- TiOsSi (P$\bar{6}$2m): r2SCAN atomic volume 14 Å^3/atom